According to r2SCAN+rVV10, amorphous Ge50S30Sb9Si11 (remark: a learned potential made the glass; this method failed its lab check; its conductivities tend to be low) has a Allen-Feldman thermal conductivity (100 K) of 0.199 W/(m K), a Allen-Feldman thermal conductivity (150 K) of 0.220 W/(m K), a Allen-Feldman thermal conductivity (200 K) of 0.230 W/(m K), a Allen-Feldman thermal conductivity (250 K) of 0.234 W/(m K), a Allen-Feldman thermal conductivity (400 K) of 0.240 W/(m K) and a Allen-Feldman thermal conductivity (500 K) of 0.242 W/(m K). At the r2SCAN+rVV10 level, amorphous Ge43Sb25Se32 (remark: a learned potential made the glass; this method failed its lab check; its conductivities tend to be low) shows a Allen-Feldman thermal conductivity (100 K) of 0.170 W/(m K), a Allen-Feldman thermal conductivity (150 K) of 0.181 W/(m K), a Allen-Feldman thermal conductivity (200 K) of 0.186 W/(m K), a Allen-Feldman thermal conductivity (250 K) of 0.188 W/(m K), a Allen-Feldman thermal conductivity (400 K) of 0.190 W/(m K) and a Allen-Feldman thermal conductivity (500 K) of 0.191 W/(m K). At the r2SCAN+rVV10 level, amorphous In52Sn28Zn20 oxide (remark: a learned potential made the glass; this method failed its lab check; its conductivities tend to be low) shows a Allen-Feldman thermal conductivity (100 K) of 0.444 W/(m K), a Allen-Feldman thermal conductivity (150 K) of 0.580 W/(m K), a Allen-Feldman thermal conductivity (200 K) of 0.674 W/(m K), a Allen-Feldman thermal conductivity (250 K) of 0.738 W/(m K), a Allen-Feldman thermal conductivity (400 K) of 0.836 W/(m K) and a Allen-Feldman thermal conductivity (500 K) of 0.865 W/(m K). At the r2SCAN+rVV10 level, amorphous Si0.59Ge0.24Al0.17O1.915 (remark: a learned potential made the glass; this method failed its lab check; its conductivities tend to be low) shows a Allen-Feldman thermal conductivity (600 K) of 0.911 W/(m K). According to r2SCAN+rVV10, amorphous Y37Hf33Zr30 oxide (remark: a learned potential made the glass; this method failed its lab check; its conductivities tend to be low) has a Allen-Feldman thermal conductivity (100 K) of 0.445 W/(m K), a Allen-Feldman thermal conductivity (150 K) of 0.622 W/(m K), a Allen-Feldman thermal conductivity (200 K) of 0.748 W/(m K), a Allen-Feldman thermal conductivity (250 K) of 0.835 W/(m K), a Allen-Feldman thermal conductivity (400 K) of 0.970 W/(m K) and a Allen-Feldman thermal conductivity (500 K) of 1.01 W/(m K). According to r2SCAN+rVV10, amorphous Hf0.92Al0.08O1.96 (remark: a learned potential made the glass; this method failed its lab check; its conductivities tend to be low) has a Allen-Feldman thermal conductivity (100 K) of 0.397 W/(m K), a Allen-Feldman thermal conductivity (150 K) of 0.553 W/(m K), a Allen-Feldman thermal conductivity (200 K) of 0.676 W/(m K), a Allen-Feldman thermal conductivity (250 K) of 0.768 W/(m K), a Allen-Feldman thermal conductivity (400 K) of 0.919 W/(m K) and a Allen-Feldman thermal conductivity (500 K) of 0.966 W/(m K). According to r2SCAN+rVV10, amorphous Si0.84Ti0.16O2 (remark: a learned potential made the glass; this method failed its lab check; its conductivities tend to be low) has a Allen-Feldman thermal conductivity (600 K) of 1.10 W/(m K). At the r2SCAN+rVV10 level, amorphous La0.53Ti0.35Y0.12O1.675 (remark: a learned potential made the glass; this method failed its lab check; its conductivities tend to be low) shows a Allen-Feldman thermal conductivity (600 K) of 0.889 W/(m K). According to r2SCAN+rVV10, amorphous Ta0.58Ge0.31Al0.11O2.235 (remark: a learned potential made the glass; this method failed its lab check; its conductivities tend to be low) has a Allen-Feldman thermal conductivity (600 K) of 0.756 W/(m K). According to r2SCAN+rVV10, amorphous Ge44Se6Te50 (remark: a learned potential made the glass; this method failed its lab check; its conductivities tend to be low) has a Allen-Feldman thermal conductivity (100 K) of 0.150 W/(m K), a Allen-Feldman thermal conductivity (150 K) of 0.156 W/(m K), a Allen-Feldman thermal conductivity (200 K) of 0.159 W/(m K), a Allen-Feldman thermal conductivity (250 K) of 0.160 W/(m K), a Allen-Feldman thermal conductivity (400 K) of 0.162 W/(m K) and a Allen-Feldman thermal conductivity (500 K) of 0.162 W/(m K). According to r2SCAN+rVV10, amorphous Ga43Sn26In25W6 oxide (remark: a learned potential made the glass; this method failed its lab check; its conductivities tend to be low) has a Allen-Feldman thermal conductivity (100 K) of 0.426 W/(m K), a Allen-Feldman thermal conductivity (150 K) of 0.564 W/(m K), a Allen-Feldman thermal conductivity (200 K) of 0.659 W/(m K), a Allen-Feldman thermal conductivity (250 K) of 0.725 W/(m K), a Allen-Feldman thermal conductivity (400 K) of 0.831 W/(m K) and a Allen-Feldman thermal conductivity (500 K) of 0.863 W/(m K). According to r2SCAN+rVV10, amorphous Hf0.63Ti0.2La0.17O1.915 (remark: a learned potential made the glass; this method failed its lab check; its conductivities tend to be low) has a Allen-Feldman thermal conductivity (100 K) of 0.386 W/(m K), a Allen-Feldman thermal conductivity (150 K) of 0.535 W/(m K), a Allen-Feldman thermal conductivity (200 K) of 0.650 W/(m K), a Allen-Feldman thermal conductivity (250 K) of 0.734 W/(m K), a Allen-Feldman thermal conductivity (400 K) of 0.871 W/(m K) and a Allen-Feldman thermal conductivity (500 K) of 0.914 W/(m K).